Relaxed structures from a DFT study of Hf on Al's site next to interstitial H in Al2O3 (R-3c)

They can include metastable forms and reference structures, such as a clean host or a free molecule. Learned potentials proposed many of the starting structures, and made any amorphous part.

A periodic cell (Al75HHfO114, charge -2), relaxed in HSE06:
191
Lattice="4.7596 10.9917 -4.3321 7.1393 -9.6178 -4.3321 -11.8989 -1.374 -4.3321" pbc="T T T"
Al 0.001 0.002 -11.088
Al -0.002 -2.76 -10.594
Al -2.346 1.436 -10.646
Al 2.389 1.37 -10.59
O -3.289 0.097 -9.914
O -3.109 -5.41 -9.753
O -0.909 -4.161 -9.797
O -3.091 -2.921 -9.845
O -0.723 -1.242 -9.791
O 1.467 0 -9.75
O 6.221 0.005 -9.757
O -0.698 1.296 -9.797
O -3.103 2.883 -9.768
O -0.928 4.114 -9.75
O 1.645 -2.861 -9.744
O 4.024 -1.26 -9.726
O 4.023 1.259 -9.725
O 1.664 2.854 -9.746
O -3.129 5.382 -9.746
Al -2.456 -1.322 -9.202
Al -4.76 -5.526 -8.892
Al 0 -5.504 -8.907
Al 2.383 -1.374 -8.896
Al 7.139 -1.361 -8.914
Al -4.748 2.746 -8.911
Al 4.773 2.747 -8.908
Al 0.009 2.76 -8.902
Al -2.411 6.861 -8.89
Al 9.513 0.011 -8.464
Al -4.764 -8.267 -8.434
Al -2.398 -4.137 -8.414
Al 2.39 -4.123 -8.422
Al 0.043 0.041 -8.426
Al 4.769 0.008 -8.429
Al -2.381 4.135 -8.428
Al 2.392 4.118 -8.427
Al -4.774 8.239 -8.426
Al -4.721 -0.009 -8.308
H -3.618 -2.397 -7.735
O -3.83 -9.633 -7.595
O -1.649 -8.369 -7.58
O -6.416 -8.342 -7.601
O -4.038 -6.833 -7.572
O 0.734 -6.763 -7.592
O -6.248 -5.523 -7.598
O -1.453 -5.533 -7.591
O 3.314 -5.473 -7.573
O -4.059 -4.404 -7.568
O 0.774 -4.269 -7.57
O 5.495 -4.218 -7.575
O -1.441 -2.85 -7.616
O -6.431 -2.641 -7.562
O 3.123 -2.632 -7.58
O 7.866 -2.639 -7.6
O 0.961 -1.367 -7.593
O 5.687 -1.361 -7.567
O 10.438 -1.371 -7.605
O -6.546 -0.068 -7.639
O 3.127 -0.105 -7.573
O 7.868 -0.105 -7.592
O 0.794 1.537 -7.601
O 5.501 1.486 -7.57
O 10.262 1.498 -7.63
O -3.984 1.565 -7.599
O -6.217 2.757 -7.583
O -1.42 2.822 -7.575
O 3.325 2.758 -7.579
O 8.059 2.778 -7.637
O -4.037 4.04 -7.596
O 0.75 4.031 -7.574
O 5.491 4.018 -7.582
O -6.414 5.609 -7.59
O -1.669 5.597 -7.563
O 3.105 5.603 -7.573
O -3.863 6.866 -7.576
O -6.414 8.127 -7.587
O -4.033 9.717 -7.576
O -1.434 0.173 -7.504
O 0.903 6.847 -7.532
O -1.683 8.07 -7.497
Al 9.525 -2.768 -6.76
Al -7.156 -6.858 -6.745
Al -2.381 -6.889 -6.745
Al 2.382 -6.855 -6.744
Al -4.817 -2.8 -6.676
Al 0.08 -2.77 -6.718
Al 4.763 -2.741 -6.729
O -4.494 -0.81 -6.732
Al -7.161 1.382 -6.747
Al 2.407 1.387 -6.739
Al 7.157 1.413 -6.741
Al -2.312 1.49 -6.68
Al -4.768 5.497 -6.739
Al -0.015 5.491 -6.723
Al 4.757 5.499 -6.744
Al -2.374 9.619 -6.739
Hf -2.536 -1.395 -6.643
Al 2.368 -9.587 -6.374
Al -4.762 -5.534 -6.253
Al -0.005 -5.505 -6.263
Al 4.765 -5.485 -6.255
Al 2.396 -1.355 -6.254
Al 7.134 -1.383 -6.268
Al -9.521 2.737 -6.252
Al -4.749 2.758 -6.268
Al 0.047 2.777 -6.253
Al 4.774 2.753 -6.251
Al 2.369 6.868 -6.256
Al 7.126 6.869 -6.26
Al -7.201 -1.392 -6.238
Al -2.388 6.872 -6.236
O 4.021 -9.732 -5.449
O 1.647 -8.12 -5.417
O 6.404 -8.129 -5.427
O -0.915 -6.88 -5.416
O 3.842 -6.838 -5.412
O -3.103 -5.638 -5.404
O 1.651 -5.604 -5.416
O 6.415 -5.611 -5.418
O -5.555 -4.093 -5.41
O -0.714 -4.042 -5.378
O 4.036 -4.001 -5.415
O -8.125 -2.782 -5.413
O 1.505 -2.761 -5.423
O 6.222 -2.752 -5.409
O -10.265 -1.489 -5.407
O -0.634 -1.51 -5.421
O 4.046 -1.473 -5.409
O -7.897 0.116 -5.416
O 1.659 0.127 -5.419
O 6.472 0.105 -5.354
O -10.445 1.365 -5.418
O -5.687 1.36 -5.443
O 3.838 1.371 -5.431
O -7.866 2.627 -5.422
O 6.414 2.646 -5.414
O -3.1 2.729 -5.422
O 1.682 2.652 -5.413
O -5.485 4.234 -5.422
O 4.037 4.235 -5.414
O -0.713 4.258 -5.404
O -3.307 5.514 -5.402
O 1.465 5.496 -5.4
O 6.213 5.495 -5.42
O -0.736 6.758 -5.393
O 4.024 6.755 -5.419
O 6.383 8.342 -5.42
O 1.643 8.36 -5.428
O 3.831 9.613 -5.43
O -3.44 -2.874 -5.328
O -3.001 0.297 -5.334
O -0.858 1.484 -5.346
O -5.786 -1.641 -5.141
Al -4.73 -0.144 -4.949
Al 4.735 -8.244 -4.611
Al -2.395 -4.137 -4.562
Al 2.385 -4.125 -4.569
Al -9.523 -0.003 -4.568
Al -0.019 0.01 -4.606
Al 4.774 0.021 -4.557
Al 2.388 4.127 -4.566
Al -2.368 4.152 -4.562
Al 4.744 8.245 -4.579
Al 2.372 -6.862 -4.115
Al -0.012 -2.737 -4.103
Al 4.759 -2.749 -4.086
Al -7.111 1.346 -4.084
Al 2.378 1.369 -4.089
Al 0.007 5.503 -4.09
Al 4.767 5.494 -4.098
Al -4.81 -2.785 -4.03
Al -2.396 1.41 -4.038
O 3.094 -5.379 -3.253
O -1.664 -2.865 -3.254
O -4.031 -1.252 -3.303
O 3.112 5.375 -3.263
O 0.919 -4.116 -3.248
O 3.104 -2.865 -3.249
O 0.727 -1.267 -3.243
O -6.257 0.018 -3.201
O -1.439 0.01 -3.243
O 3.27 -0.021 -3.245
O -4.014 1.323 -3.201
O 0.742 1.263 -3.238
O -1.646 2.892 -3.23
O 3.088 2.869 -3.248
O 0.92 4.125 -3.247
Al -2.397 -1.363 -2.447
Al 2.355 -1.39 -2.405
Al 0.006 2.748 -2.411
Al -0.005 -0.003 -1.943

A periodic cell (Al75HHfO114, charge -1, net moment 1 μB), relaxed in HSE06:
191
Lattice="4.7596 10.9917 -4.3321 7.1393 -9.6178 -4.3321 -11.8989 -1.374 -4.3321" pbc="T T T"
Al -0.011 -0.001 -11.082
Al -0.003 -2.745 -10.6
Al -2.38 1.367 -10.598
Al 2.372 1.373 -10.589
O -3.109 -5.384 -9.752
O -0.917 -4.134 -9.772
O -3.101 -2.864 -9.762
O 1.648 -2.859 -9.753
O -0.727 -1.257 -9.762
O -3.306 -0.005 -9.76
O 1.459 0 -9.752
O -0.72 1.271 -9.771
O 4.024 -1.259 -9.75
O 6.193 0.006 -9.731
O 4.019 1.264 -9.744
O 1.646 2.849 -9.742
O -3.109 2.851 -9.749
O -0.931 4.116 -9.747
O -3.133 5.363 -9.743
Al -4.761 -5.498 -8.905
Al 0.003 -5.487 -8.907
Al -2.378 -1.373 -8.905
Al 2.382 -1.376 -8.906
Al 7.143 -1.37 -8.915
Al -4.76 2.747 -8.904
Al -0.006 2.745 -8.907
Al 4.753 2.743 -8.901
Al -2.432 6.853 -8.905
Al 9.519 -0.001 -8.503
Al -4.763 -8.244 -8.421
Al -2.377 -4.132 -8.441
Al 2.39 -4.119 -8.427
Al -4.77 -0.002 -8.438
Al 0.015 0.005 -8.438
Al 4.761 -0.002 -8.42
Al -2.386 4.123 -8.425
Al 2.373 4.104 -8.422
Al -4.772 8.253 -8.422
O -3.918 -1.424 -7.658
O -3.838 -9.618 -7.582
O -6.414 -8.357 -7.582
O -1.668 -8.349 -7.579
O -4.037 -6.766 -7.577
O 0.723 -6.751 -7.575
O -6.225 -5.51 -7.591
O -1.46 -5.498 -7.582
O 3.306 -5.485 -7.571
O -4.046 -4.259 -7.604
O 0.747 -4.248 -7.59
O 5.497 -4.225 -7.585
O -1.581 -2.678 -7.644
O -6.438 -2.643 -7.591
O 3.126 -2.636 -7.592
O 7.871 -2.636 -7.585
O 0.955 -1.379 -7.605
O 5.685 -1.377 -7.585
O 10.441 -1.371 -7.601
O -6.415 -0.107 -7.581
O 3.12 -0.11 -7.578
O 7.872 -0.114 -7.6
O -1.632 -0.045 -7.643
O -4.042 1.498 -7.594
O 0.737 1.487 -7.582
O 5.488 1.487 -7.582
O 10.245 1.483 -7.599
O 3.304 2.739 -7.581
O 8.061 2.744 -7.582
O -6.22 2.753 -7.578
O -1.455 2.761 -7.587
O -4.038 4.016 -7.587
O 0.723 4.004 -7.578
O 5.487 4.007 -7.576
O -6.41 5.609 -7.583
O -1.667 5.602 -7.57
O 3.104 5.564 -7.577
O -3.854 6.87 -7.585
O -6.413 8.134 -7.584
O -1.686 8.126 -7.577
O -4.037 9.734 -7.578
O 0.911 6.853 -7.548
Al -4.814 -2.794 -6.764
Al 9.525 -2.74 -6.752
Al -2.392 1.415 -6.75
Al -7.142 -6.878 -6.738
Al -2.39 -6.867 -6.732
Al 2.375 -6.859 -6.724
Al 0.058 -2.768 -6.745
Al 4.767 -2.746 -6.741
Al -7.137 1.382 -6.733
Al 2.389 1.371 -6.734
Al 7.144 1.364 -6.75
Al -4.767 5.498 -6.739
Al -0.006 5.49 -6.731
Al 4.753 5.491 -6.738
Al -2.39 9.627 -6.733
Al 0.001 -5.507 -6.257
Al 4.768 -5.499 -6.258
Al -7.147 -1.365 -6.258
Al 2.389 -1.378 -6.253
Al 7.145 -1.373 -6.267
Al 0.007 2.748 -6.259
Al 4.768 2.748 -6.258
Al -9.521 2.755 -6.258
Al -4.757 2.756 -6.251
Al -2.384 6.877 -6.258
Al 7.129 6.862 -6.259
Al 2.378 -9.618 -6.228
Al -4.772 -5.5 -6.249
Al 2.382 6.866 -6.238
Hf -2.395 -1.394 -6.06
O 4.033 -9.722 -5.431
O 1.643 -8.134 -5.397
O 6.427 -8.115 -5.399
O -0.924 -6.88 -5.418
O 3.842 -6.867 -5.409
O -3.112 -5.639 -5.409
O 1.655 -5.625 -5.412
O 6.417 -5.605 -5.417
O -5.603 -4.059 -5.433
O -0.701 -4.025 -5.415
O 4.053 -4.02 -5.413
O -3.511 -3.009 -5.415
O 1.549 -2.809 -5.432
O -8.078 -2.739 -5.411
O 6.221 -2.746 -5.419
O -10.249 -1.479 -5.402
O -5.497 -1.48 -5.419
O -0.404 -1.479 -5.421
O 4.038 -1.49 -5.418
O -7.879 0.12 -5.416
O 1.701 0.135 -5.408
O 6.396 0.113 -5.443
O -3.244 0.364 -5.373
O -10.436 1.382 -5.412
O -5.717 1.403 -5.405
O -0.922 1.381 -5.419
O 3.855 1.383 -5.41
O -7.88 2.648 -5.409
O 1.66 2.644 -5.418
O 6.413 2.636 -5.417
O -3.099 2.729 -5.427
O -5.488 4.239 -5.417
O -0.718 4.24 -5.412
O 4.034 4.225 -5.411
O -3.306 5.516 -5.414
O 1.46 5.492 -5.402
O 6.217 5.486 -5.416
O 4.038 6.732 -5.395
O -0.735 6.759 -5.412
O 1.641 8.354 -5.435
O 6.411 8.351 -5.411
O 3.843 9.611 -5.431
Al 4.762 -8.25 -4.581
Al 2.409 -4.152 -4.571
Al -2.367 -4.146 -4.555
Al -9.525 0.005 -4.57
Al 4.762 -0.005 -4.578
Al 2.386 4.123 -4.571
Al -2.37 4.158 -4.572
Al 4.752 8.243 -4.584
Al -4.828 0.035 -4.523
Al 0.054 0.039 -4.546
H -2.36 -1.416 -4.305
Al 2.378 -6.884 -4.087
Al -4.814 -2.793 -4.086
Al 0.051 -2.753 -4.095
Al 4.755 -2.759 -4.097
Al -7.169 1.398 -4.088
Al -2.399 1.424 -4.076
Al 2.41 1.386 -4.09
Al 0.011 5.499 -4.09
Al 4.761 5.496 -4.091
O 3.113 -5.398 -3.252
O 3.108 5.383 -3.25
O 0.943 -4.139 -3.246
O -1.567 -2.982 -3.18
O 3.118 -2.869 -3.238
O -4.171 -1.265 -3.198
O 0.753 -1.256 -3.217
O -6.265 0.031 -3.241
O 3.309 0.003 -3.244
O -1.397 0.118 -3.194
O -4.053 1.284 -3.205
O 0.772 1.285 -3.246
O -1.643 2.885 -3.244
O 3.118 2.87 -3.247
O 0.927 4.124 -3.246
Al -2.38 -1.38 -2.621
Al 2.388 -1.375 -2.398
Al 0.011 2.748 -2.403
Al -0.002 0.001 -1.905

A periodic cell (Al75HHfO114), relaxed in HSE06:
191
Lattice="4.7596 10.9917 -4.3321 7.1393 -9.6178 -4.3321 -11.8989 -1.374 -4.3321" pbc="T T T"
Al 0.001 -0.003 -11.063
Al 0.008 -2.75 -10.579
Al -2.375 1.368 -10.586
Al 2.374 1.368 -10.579
O -3.094 -5.388 -9.751
O -3.103 -2.863 -9.751
O -0.92 4.115 -9.751
O -0.921 -4.122 -9.747
O 1.654 -2.857 -9.735
O -0.725 -1.265 -9.745
O 4.027 -1.261 -9.735
O -3.292 -0.002 -9.743
O 1.458 -0.004 -9.735
O 6.214 0.002 -9.746
O -0.729 1.259 -9.746
O 4.027 1.26 -9.745
O -3.104 2.851 -9.741
O 1.65 2.859 -9.747
O -3.098 5.364 -9.729
Al -4.73 -5.518 -8.909
Al 0.002 -5.496 -8.908
Al -2.371 -1.381 -8.908
Al 7.138 -1.372 -8.908
Al -4.753 2.735 -8.896
Al -0.001 2.746 -8.908
Al 4.749 2.744 -8.908
Al -2.367 6.865 -8.89
Al 2.38 -1.374 -8.85
Al -4.764 -8.248 -8.42
Al -2.375 -4.126 -8.427
Al 2.378 -4.119 -8.417
Al -4.724 0.008 -8.423
Al 0.004 0 -8.417
Al 4.757 -0.003 -8.417
Al 9.516 0 -8.42
Al -2.379 4.119 -8.42
Al 2.373 4.12 -8.427
Al -4.76 8.244 -8.408
O -3.841 -9.612 -7.568
O -6.411 -8.363 -7.579
O -1.651 -8.357 -7.579
O -4.021 -6.768 -7.587
O 0.724 -6.761 -7.58
O -6.188 -5.521 -7.589
O -1.462 -5.503 -7.585
O 3.301 -5.497 -7.582
O -4.025 -4.24 -7.583
O 0.716 -4.248 -7.595
O 5.492 -4.232 -7.592
O -6.421 -2.633 -7.578
O -1.652 -2.641 -7.592
O 3.103 -2.641 -7.564
O 7.877 -2.636 -7.585
O -3.83 -1.382 -7.583
O 0.921 -1.367 -7.564
O 5.701 -1.378 -7.595
O 10.443 -1.373 -7.579
O -6.341 -0.082 -7.569
O -1.652 -0.11 -7.582
O 3.115 -0.114 -7.564
O 7.872 -0.114 -7.58
O -4.017 1.495 -7.581
O 0.723 1.504 -7.595
O 5.49 1.485 -7.582
O 10.25 1.484 -7.578
O 8.063 2.731 -7.581
O -6.21 2.751 -7.579
O -1.458 2.753 -7.58
O 3.299 2.751 -7.592
O -4.031 4.013 -7.578
O 0.724 4.018 -7.585
O 5.477 4.008 -7.583
O -6.414 5.602 -7.568
O -1.653 5.609 -7.579
O 3.1 5.606 -7.583
O -3.833 6.873 -7.577
O 0.908 6.866 -7.587
O -6.41 8.127 -7.577
O -1.644 8.132 -7.568
O -4.036 9.731 -7.577
Al 0.001 -2.752 -6.768
Al 4.763 -2.745 -6.768
Al 2.375 1.375 -6.768
Al -7.133 -6.884 -6.741
Al -2.379 -6.877 -6.739
Al 2.373 -6.868 -6.738
Al -4.754 -2.758 -6.74
Al 9.525 -2.744 -6.739
Al -7.13 1.387 -6.741
Al -2.375 1.379 -6.738
Al 7.141 1.367 -6.738
Al -4.758 5.498 -6.731
Al -0.006 5.499 -6.739
Al 4.748 5.496 -6.74
Al -2.383 9.618 -6.731
Al 2.372 -9.619 -6.253
Al -4.762 -5.504 -6.263
Al -0.012 -5.501 -6.265
Al 4.764 -5.504 -6.266
Al -2.389 -1.374 -6.266
Al 7.15 -1.381 -6.265
Al -9.511 2.75 -6.263
Al -4.757 2.755 -6.253
Al 0.001 2.76 -6.265
Al 4.764 2.756 -6.266
Al 2.373 6.876 -6.263
Al -7.075 -1.318 -6.232
Al 7.155 6.786 -6.232
Al -2.382 6.877 -6.247
Al 2.38 -1.374 -6.112
O 1.404 -2.85 -5.46
O 4.146 -1.481 -5.46
O 1.589 0.209 -5.46
O 4.021 -9.729 -5.409
O 1.644 -8.14 -5.411
O 6.391 -8.114 -5.406
O -0.928 -6.873 -5.418
O 3.832 -6.876 -5.42
O -3.12 -5.618 -5.418
O 1.641 -5.631 -5.418
O 6.417 -5.613 -5.42
O -5.489 -4.012 -5.42
O -0.77 -4.031 -5.422
O 4.043 -4.023 -5.436
O -3.31 -2.751 -5.42
O 6.256 -2.774 -5.422
O -8.004 -2.712 -5.378
O -10.308 -1.454 -5.378
O -5.463 -1.478 -5.406
O -0.747 -1.49 -5.436
O -7.857 0.131 -5.397
O -3.112 0.119 -5.42
O 6.436 0.115 -5.418
O -10.44 1.375 -5.42
O -5.676 1.382 -5.408
O -0.938 1.394 -5.418
O 3.842 1.391 -5.436
O -7.864 2.642 -5.419
O -3.112 2.646 -5.411
O 6.418 2.635 -5.42
O 1.654 2.682 -5.422
O -5.485 4.235 -5.414
O -0.729 4.24 -5.418
O 4.032 4.241 -5.42
O -3.302 5.501 -5.413
O 1.454 5.51 -5.418
O 6.211 5.47 -5.406
O -0.729 6.759 -5.415
O 4.029 6.759 -5.42
O 6.413 8.288 -5.378
O 1.644 8.356 -5.419
O 3.814 9.618 -5.397
Al 4.745 -8.243 -4.564
Al 2.391 -4.176 -4.586
Al -2.414 -4.136 -4.577
Al -9.522 0.014 -4.557
Al -4.752 0.012 -4.564
Al -0.053 0.017 -4.586
Al 4.801 0.037 -4.586
Al -2.378 4.133 -4.576
Al 2.384 4.159 -4.577
Al 4.749 8.235 -4.557
H 2.38 -1.374 -4.338
Al 2.369 -6.905 -4.091
Al -0.067 -2.796 -4.141
Al 4.834 -2.782 -4.14
Al -4.762 -2.742 -4.088
Al -7.138 1.376 -4.088
Al -2.405 1.401 -4.091
Al 2.372 1.456 -4.14
Al 0.001 5.502 -4.095
Al 4.765 5.495 -4.088
O -1.688 -2.872 -3.257
O -1.648 2.87 -3.251
O 3.116 2.897 -3.257
O 0.925 4.13 -3.251
O 3.112 5.398 -3.255
O 3.099 -5.459 -3.237
O 0.93 -4.115 -3.246
O 3.241 -3.076 -3.237
O -4.037 -1.258 -3.247
O 0.475 -1.269 -3.237
O -6.22 -0.001 -3.246
O -1.518 0.046 -3.237
O 3.423 0.223 -3.237
O -4.046 1.269 -3.249
O 0.731 1.252 -3.246
Hf 2.38 -1.374 -2.608
Al -2.396 -1.373 -2.409
Al 0.006 2.758 -2.408
Al -0.081 0.028 -1.9

A periodic cell (Al75HHfO114, charge +1, net moment 1 μB), relaxed in HSE06:
191
Lattice="4.7596 10.9917 -4.3321 7.1393 -9.6178 -4.3321 -11.8989 -1.374 -4.3321" pbc="T T T"
Al -0.002 0.002 -11.072
Al 0.005 -2.743 -10.593
Al -2.372 1.374 -10.597
Al 2.375 1.37 -10.578
O -0.923 -4.121 -9.752
O -3.104 -2.858 -9.752
O -0.722 -1.263 -9.752
O -3.29 -0.006 -9.752
O -0.728 1.26 -9.751
O -3.13 -5.36 -9.737
O 1.652 -2.856 -9.749
O 4.031 -1.261 -9.743
O 1.456 0 -9.744
O 6.216 0.002 -9.744
O 4.03 1.261 -9.749
O -3.097 2.86 -9.75
O 1.652 2.86 -9.744
O -0.919 4.12 -9.744
O -3.105 5.381 -9.748
Al -4.776 -5.491 -8.893
Al -0.003 -5.471 -8.881
Al -2.357 -1.39 -8.909
Al 2.378 -1.373 -8.907
Al 7.142 -1.368 -8.909
Al 0.002 2.743 -8.909
Al 4.759 2.749 -8.933
Al -4.726 2.788 -8.922
Al -2.376 6.855 -8.893
Al -4.687 -0.03 -8.463
Al -4.767 -8.24 -8.419
Al -2.386 -4.119 -8.417
Al 2.385 -4.116 -8.419
Al 0.001 -0.002 -8.428
Al 4.759 -0.005 -8.425
Al 9.52 0.003 -8.428
Al -2.353 4.129 -8.422
Al 2.374 4.126 -8.425
Al -4.759 8.239 -8.417
O -3.841 -9.616 -7.579
O -6.414 -8.358 -7.58
O -1.657 -8.36 -7.568
O -4.032 -6.757 -7.578
O 0.726 -6.75 -7.568
O -6.218 -5.506 -7.578
O -1.461 -5.485 -7.569
O 3.302 -5.495 -7.578
O -4.032 -4.238 -7.577
O 0.731 -4.231 -7.579
O 5.479 -4.227 -7.578
O -6.416 -2.688 -7.571
O -1.643 -2.64 -7.585
O 3.107 -2.632 -7.58
O 7.872 -2.63 -7.582
O -3.816 -1.393 -7.588
O 0.922 -1.373 -7.583
O 5.683 -1.374 -7.581
O 10.444 -1.371 -7.587
O -6.305 -0.273 -7.59
O -1.651 -0.115 -7.587
O 3.108 -0.109 -7.58
O 7.873 -0.114 -7.59
O -4.048 1.492 -7.576
O 0.723 1.483 -7.59
O 5.49 1.489 -7.589
O 10.247 1.487 -7.583
O -1.456 2.742 -7.582
O 3.302 2.745 -7.589
O 8.059 2.748 -7.58
O -6.13 2.922 -7.59
O -3.984 4.033 -7.571
O 0.727 4.01 -7.581
O 5.484 4.012 -7.589
O -6.405 5.637 -7.588
O -1.642 5.613 -7.578
O 3.11 5.607 -7.58
O -3.833 6.872 -7.577
O 0.925 6.87 -7.58
O -6.412 8.143 -7.585
O -1.651 8.132 -7.578
O -4.039 9.723 -7.569
Hf -7.14 1.375 -6.828
Al 2.365 1.375 -6.763
Al 7.145 1.363 -6.763
Al 4.766 5.508 -6.763
Al -7.141 -6.872 -6.738
Al -2.386 -6.864 -6.734
Al 2.387 -6.867 -6.734
Al -4.748 -2.761 -6.738
Al 0.001 -2.747 -6.74
Al 4.757 -2.745 -6.738
Al 9.524 -2.734 -6.74
Al -2.372 1.363 -6.74
Al -4.754 5.514 -6.738
Al 0.002 5.497 -6.738
Al -2.382 9.611 -6.734
Al -4.76 -5.499 -6.251
Al 4.756 -5.493 -6.251
Al -2.38 -1.38 -6.261
Al 2.374 -1.38 -6.265
Al 7.144 -1.385 -6.266
Al -0.013 2.75 -6.266
Al 4.759 2.749 -6.329
Al -2.378 6.872 -6.251
Al 2.376 6.878 -6.265
Al 7.146 6.881 -6.266
Al 2.385 -9.619 -6.246
Al -0.002 -5.489 -6.246
Al -7.129 -1.473 -6.231
Al -9.612 2.789 -6.231
Al -4.679 2.808 -6.231
O 4.031 -9.73 -5.412
O 1.652 -8.13 -5.417
O 6.406 -8.131 -5.417
O -0.925 -6.868 -5.417
O 3.835 -6.868 -5.411
O -3.109 -5.608 -5.411
O 1.65 -5.608 -5.412
O 6.405 -5.606 -5.408
O -5.487 -4.014 -5.408
O -0.729 -4.008 -5.412
O 4.026 -4.011 -5.412
O -8.072 -2.777 -5.405
O -3.301 -2.751 -5.417
O 1.454 -2.747 -5.419
O 6.211 -2.749 -5.416
O -10.249 -1.485 -5.42
O -5.482 -1.493 -5.405
O -0.734 -1.49 -5.419
O 4.023 -1.495 -5.418
O -7.859 0.042 -5.357
O -3.109 0.112 -5.42
O 1.638 0.105 -5.42
O 6.423 0.106 -5.437
O -10.453 1.373 -5.405
O -5.626 1.418 -5.357
O -0.925 1.37 -5.419
O 3.841 1.358 -5.417
O -3.078 2.643 -5.405
O 1.638 2.629 -5.437
O 6.422 2.649 -5.417
O -7.935 2.664 -5.357
O -5.485 4.245 -5.405
O -0.728 4.24 -5.416
O 4.013 4.239 -5.417
O -3.3 5.5 -5.408
O 1.451 5.508 -5.418
O 6.216 5.511 -5.437
O -0.729 6.764 -5.412
O 4.03 6.773 -5.42
O 1.652 8.359 -5.419
O 6.407 8.361 -5.419
O 3.835 9.625 -5.419
Al 4.759 -8.244 -4.575
Al -2.38 -4.12 -4.575
Al 2.372 -4.121 -4.577
Al -0.027 -0.011 -4.577
Al 4.776 -0.048 -4.59
Al -2.369 4.134 -4.561
Al 2.328 4.132 -4.59
Al 4.761 8.273 -4.577
Al -9.54 -0.014 -4.549
Al -4.738 -0.01 -4.549
H 4.759 2.748 -4.414
Al 2.384 -6.866 -4.093
Al -4.759 -2.755 -4.087
Al 4.751 -2.775 -4.09
Al -0.004 -2.747 -4.096
Al 2.316 1.327 -4.131
Al -2.376 1.378 -4.085
Al -0.02 5.517 -4.09
Al 4.749 5.575 -4.131
Al -7.14 1.375 -4.01
O 0.921 -4.116 -3.258
O -1.652 -2.859 -3.25
O 3.101 -2.857 -3.25
O 0.724 -1.26 -3.255
O -1.467 -0.005 -3.253
O 0.701 1.254 -3.256
O 2.914 2.849 -3.258
O 3.108 -5.382 -3.249
O -4.031 -1.264 -3.247
O -6.211 -0.001 -3.236
O 3.315 0.012 -3.243
O -4.021 1.26 -3.237
O -1.656 2.864 -3.244
O 0.879 4.153 -3.238
O 3.111 5.368 -3.243
Al -2.381 -1.375 -2.408
Al 2.365 -1.375 -2.407
Al -0.018 2.745 -2.406
Al -0.007 0.003 -1.929
